| Crystal | Symmetry | Case | Method | Remark | Result |
|---|---|---|---|---|---|
| Ti₂Hf₃S₁₀ | C2/m | 2D sheet, 2 layers thick | DFT (r2SCAN) | - | EA 5.69 eV |
| TaNi2Al3 | P4/mmm | - | SevenNet-l3i5 (machine-learned potential) | - | average volume per atom 13.5 Å³/atom |
| AuSrAs(11-20) slab | P-6m2 | thickness t = 4.4 Å | DFT (r2SCAN) | - | ionisation energy 3.55 eV |
| MgCaSr₁₄ | P4/mmm | V(Sr)⁰ center (site 5 of 5), relative to the pure elements, supercell of 32 atoms | MACE-MPA-0 (machine-learned potential) | - | formation energy E_f 0.88 eV |
| As₂Te₃ | - | 2D sheet | revTPSS | - | EA 4.28 eV |
| Co₂ZrY₂(100) slab | Immm | thickness t = 5.6 Å | hybrid DFT (HSE06) | - | electronic density of states near the Fermi level (within about 0.2 eV) 0.550 states/eV per atom |
| Pd2AgSn4 | R-3m | As substituting for Sn (10-fold site), 1 in 16 | optPBE-vdW | - | electronic density of states near the Fermi level (within about 0.4 eV) 0.397 states/eV per atom |
| PdV₇ | I4/mmm | - | DFT (r2SCAN) | - | a-axis lattice constant 4.223 Å; lattice parameter c 11.98 Å |
| Zn₄S₃Te | P-4m2 | Al(Zn) center (next to 4 S), substituted fraction x = 1/16 | DFT (PBEsol) | - | computed largest gap near EF 0.901 eV; computed E_gap (HOMO-LUMO) 0.000 eV |
| Sc₅CSe₄ | I4/m | V(Sc)⁰ center (6-fold site), relative to the pure elements, supercell of 30 atoms | AM05 | doubtful: it includes the strain energy of another functional's geometry | formation energy E_f 2.26 eV |
| OsKOCl₄ | P-1 | - | r²SCAN+D3(BJ) | - | net magnetization 0.14 μB/atom |
| Al₄Ni₇CuTi₄ | P-43m | - | DFT (PBEsol) | - | reflectivity R(λ = 589 nm) 48.04 %; refractive index n (λ = 589 nm) 3.559; k at 589 nm 2.571; refractive index n (λ = 193 nm) 1.481; k at 193 nm 2.034 |
| Mo₃Ti₂Si₄(010) slab | P2₁/c | thickness t = 13.2 Å | DFT (r2SCAN) | - | electronic density of states near the Fermi level (within about 0.2 eV) 0.612 states/eV per atom |
| Pb3SeSTe | C2/c | - | hybrid DFT (HSE06) | - | calculated density 7.890 g/cm3; mean distance to the closest neighbouring atom 3.038 Å; a-axis lattice constant 7.640 Å; lattice parameter b 13.20 Å; lattice parameter c 7.640 Å; β (conventional cell) 110.0 ° |
| delafossite CuScO₂ | R-3m | Ta(Cu) center, substituted fraction x = 1/7 | DFT (r2SCAN) | - | total spin moment per cell 2 μB |
| Rh2SnPb3 | Fmm2 | - | hybrid DFT (HSE06) | - | electronic density of states near the Fermi level (within about 0.4 eV) 0.416 states/eV per atom; energy of mixing ΔE_mix (reference states: RhSn₂ and RhPb₂, both in space group I4/mcm) 15.93 meV per atom |
| Ga₂V₆C | I4/mmm | - | DFT (PBEsol) | - | average volume per atom 12.5 Å³/atom |
| Mg2ZrPt3 | P4/mmm | neutral Zr-on-Pt antisite (next to 8 Mg and 4 Pt), 24-atom cell | HISS | - | electronic density of states near the Fermi level (within about 0.4 eV) 0.392 states/eV per atom |
| PtZrSe₂Te₂ | Cm | - | PET-OMat-S (machine-learned potential) | doubtful: it includes the strain energy of another functional's geometry | formation energy -0.72 eV/atom |
| NiRu(11-20) slab | P3m1 | thickness t = 6.6 Å | DFT (PBEsol) | - | E_vac − EF 4.66 eV |
| Al₂Ru₃Mo | P4/mmm | Ge(Al) center, substituted fraction x = 1/8 | AM05 | - | electronic density of states near the Fermi level (within about 0.4 eV) 0.594 states/eV per atom |
| CaBa₅O₆ | C2/m | - | MACE-MPA-0 (machine-learned potential) | - | θD^el 313.7 K |
| NbCa₂N₃(001) slab | C2/c | thickness t = 10.5 Å | hybrid DFT (HSE06) | - | computed energy gap 2.58 eV |
| Sn3Sb2Se6 | P-31m | (10-10) surface, 12.1 Å film | PET-MAD-S 1.6 (machine-learned potential) | doubtful: the cell's symmetry or starting geometry may have kept it from a lower structure | specific surface energy 0.42 J/m² |
| BiSn₂Au₃ | P2₁/m | - | DFT (LDA) | - | electronic density of states near the Fermi level (within about 0.4 eV) 0.426 states/eV per atom |
| FeHfGe | I4/mmm | - | optB86b-vdW | doubtful: it includes the strain energy of another functional's geometry | formation energy -0.52 eV/atom |
| Ir₅Cr(10-10) slab | P-62m | thickness t = 16.2 Å | DFT (r2SCAN) | doubtful: the cells may be in different spin or electronic states, so their differences needn't come from the stated change | E_vac − EF 5.05 eV |
| NiNbZrP | P2₁/m | - | DFT (r2SCAN) | - | a-axis lattice constant 5.148 Å; lattice parameter b 3.567 Å; lattice parameter c 7.214 Å; calculated density 7.324 g/cm3; mean distance to the closest neighbouring atom 2.434 Å; β (conventional cell) 110.4 ° |
| V₅Nb | P-3m1 | - | PET-OMat-S (machine-learned potential) | - | elastic constant C44 31.69 GPa; VRH Poisson's ratio 0.458; longitudinal acoustic velocity (polycrystalline average) 5.187 km s⁻¹; vt (polycrystal) 1.451 km s⁻¹; θD^el 203.0 K |
| Pd₄CaP₂ | P4₂/mnm | Sc(Ca) center, substituted fraction x = 1/4 | DFT (PBEsol) | - | electronic density of states near the Fermi level (within about 0.4 eV) 0.519 states/eV per atom |
| GeSi3C3Sn | P1 | P substituting for C (site 6 of 6), 1 in 12 | DFT (r2SCAN) | - | ΔE_sub 0.11 eV |
| VHfS₂Se₂ | Cm | - | rVV10 | - | average volume per atom 22.0 Å³/atom |